DFT results

| compound | space group | system | method | remark | result |
|---|---|---|---|---|---|
| delta-Al3Ni2 | - | lithium-on-aluminum substitution (6-fold site), 1 out of 18 | r2SCAN | - | mean density of states in a window of roughly ±0.4 eV centred on E_F 0.304 states/eV per atom |
| FePd5Au2 | I4/mmm | manganese-on-iron substitution, 1 out of 4 | HISS | - | mean density of states in a window of roughly ±0.4 eV centred on E_F 0.382 states/eV per atom; spin polarisation in the vicinity of the Fermi level 18.96 %; largest local magnetic moment (spin contribution) 4.660 μ_B |
| RhPd2Cu9 | P4/mmm | zinc-on-palladium substitution, 1 out of 8 | PBEsol | - | mean density of states in a window of roughly ±0.4 eV centred on E_F 0.578 states/eV per atom |
| Pd3Sb2 | Ibam | neutral palladium self-interstitial, 30 atoms/cell | PBEsol | - | mean density of states in a window of roughly ±0.4 eV centred on E_F 0.399 states/eV per atom |
| Y4SbAsSe2 | P2/m | tungsten-on-antimony substitution, 1 out of 4 | HSE12s | - | mean density of states in a window of roughly ±0.4 eV centred on E_F 0.339 states/eV per atom |
| TaMoS4 | Amm2 | - | MGGAC | - | mean density of states in a window of roughly ±0.4 eV centred on E_F 0.336 states/eV per atom |
| Ba2Pd3In | R-3m | neutral nitrogen in an interstitial position, 24 atoms/cell | HSE06 | - | mean density of states in a window of roughly ±0.4 eV centred on E_F 0.374 states/eV per atom |
| CsCl-type LiPb | - | neutral lead-on-lithium antisite, 32 atoms/cell | PBEsol | - | mean density of states in a window of roughly ±0.4 eV centred on E_F 0.338 states/eV per atom |
| 1T-ZrTe2 | P-3m1 | - | revTPSS | - | mean density of states in a window of roughly ±0.4 eV centred on E_F 0.324 states/eV per atom |
| ZrTiTe4 | P2/m | - | LDA | - | mean density of states in a window of roughly ±0.4 eV centred on E_F 0.512 states/eV per atom |
| AuAl7 | Fm-3m | germanium-on-aluminum substitution (next to 12 Al), 1 out of 56 | optB88-vdW | doubtful | mean density of states in a window of roughly ±0.4 eV centred on E_F 0.367 states/eV per atom |
| Hf7PdN8 | Cm | pair in the close arrangement | r2SCAN | - | mean density of states in a window of roughly ±0.4 eV centred on E_F 0.221 states/eV per atom |
| SrIrSi | P4/nmm | neutral hydrogen in an interstitial position, 24 atoms/cell | r2SCAN | - | mean density of states in a window of roughly ±0.4 eV centred on E_F 0.408 states/eV per atom |
| orthorhombic LaTiO3 | - | nickel-on-titanium substitution, 1 out of 8 | PBEsol | doubtful | mean density of states in a window of roughly ±0.4 eV centred on E_F 0.463 states/eV per atom |
| Ba5RhAu2 | Pbam | - | r2SCAN+SOC | - | mean density of states in a window of roughly ±0.4 eV centred on E_F 0.679 states/eV per atom |
| Ti4Ir3 | P63/m | neutral C interstitial, 28-atom cell | LDA | - | mean density of states in a window of roughly ±0.4 eV centred on E_F 0.756 states/eV per atom |